First-principles data

bilayer of GaSe-type GaInSe2 (Se-In-Ga-Se from the bottom) on ZrSe2 in AbC CaaC stacking, stacking written from the bottom layer up, anion sites capitalized, lattice mismatch fully accommodated by strain by HSE06-D3(BJ) on r2SCAN+rVV10 geometries (remark: not checked against measurements) → ΔV (top vacuum − bottom vacuum) 345.6 mV
bilayer of GaSe-type Ga2SSe (Se-Ga-Ga-S from the bottom) on GaSe in AbbA AbbA stacking, stacking written from the bottom layer up, anion sites capitalized, lattice mismatch fully accommodated by strain by rev-vdW-DF2 (remark: not checked against measurements) → ΔV (top vacuum − bottom vacuum) -265.4 mV
a bilayer of HfSSe (S-Hf-Se from the bottom) in AbC BaC stacking, sites lettered from the bottom, anions in capitals by rev-vdW-DF2 (remark: not checked against measurements) → ΔV (top vacuum − bottom vacuum) -78.8 mV, ω_shear (rigid layers) 12.6 cm-1, rigid-layer breathing mode frequency 29.1 cm-1
bilayer of H-MoSTe (S-Mo-Te from the bottom) in AbA BaB stacking, sites labeled bottom to top, uppercase for anions and lowercase for cations by r2SCAN+rVV10 (remark: not checked against measurements; rough, as the gap is nearly or fully closed) → ΔV (top vacuum − bottom vacuum) 2605.0 mV, net number of electrons transferred per unit area from the lower layer to the upper layer 11.90 ×10¹² cm⁻²
bilayer of GaSe-type Ga2SeTe (Te-Ga-Ga-Se from the bottom) on ZrSe2 in AbC AbbA stacking, stacking written from the bottom layer up, anion sites capitalized, lattice mismatch fully accommodated by strain by rev-vdW-DF2 (remark: not checked against measurements; rough, as the gap is nearly or fully closed) → ΔV (top vacuum − bottom vacuum) 1.3 mV, ω_shear (rigid layers) 15.5 cm-1, rigid-layer breathing mode frequency 28.3 cm-1
bilayer of SnSSe (S-Sn-Se from the bottom) in AbC BaC stacking, sites labeled bottom to top, uppercase for anions and lowercase for cations by HSE06-D3(BJ) on r2SCAN+rVV10 geometries (remark: not checked against measurements) → ΔV (top vacuum − bottom vacuum) 578.0 mV
a bilayer of α-In2Se3-type Al2Se3 (fourfold side up) on α-In2Se3-type Al2Se3 (fourfold side down) in AbBcA BaCcB stacking, sites lettered from the bottom, anions in capitals by rev-vdW-DF2 (remark: not checked against measurements) → ΔV (top vacuum − bottom vacuum) 26.3 mV, ω_shear (rigid layers) 13.8 cm-1, rigid-layer breathing mode frequency 26.3 cm-1, site-averaged interlayer electrostatic potential difference φ_upper − φ_lower 23.2 mV